Simulation summary

Compound	Space group	Method	Result
Y4SbAsSe2	P2/m	r²SCAN+rVV10	unscreened Drude plasma energy 4.29 eV; smallest eigenvalue of the unscreened plasma frequency tensor 4.09 eV; lowest plasmon excitation energy 1.54 eV; extent of the optically clear region above the plasmon energy 0.00 eV; solar absorptivity of the opaque material 57 %; luminous transmittance of a 10 nm thick film 62 %
MgRh2In2	P4/mbm	DFT (r2SCAN)	unscreened Drude plasma energy 4.66 eV; smallest eigenvalue of the unscreened plasma frequency tensor 4.33 eV; lowest plasmon excitation energy 11.85 eV; negative of the ratio of the real to the imaginary part of the permittivity at 633 nm 0.13; solar absorptivity of the opaque material 46 %; luminous transmittance of a 10 nm thick film 34 %
Sc2Cu2Ga3	Cmcm	DFT (r2SCAN)	unscreened Drude plasma energy 3.28 eV; smallest eigenvalue of the unscreened plasma frequency tensor 2.85 eV; lowest plasmon excitation energy 14.31 eV; negative of the ratio of the real to the imaginary part of the permittivity at 633 nm 0.03; solar absorptivity of the opaque material 43 %; luminous transmittance of a 10 nm thick film 27 %
MgHf5Pd6	Immm	DFT (r2SCAN)	unscreened Drude plasma energy 3.72 eV; smallest eigenvalue of the unscreened plasma frequency tensor 2.78 eV; lowest plasmon excitation energy 12.35 eV; negative of the ratio of the real to the imaginary part of the permittivity at 633 nm 0.51; solar absorptivity of the opaque material 40 %; luminous transmittance of a 10 nm thick film 47 %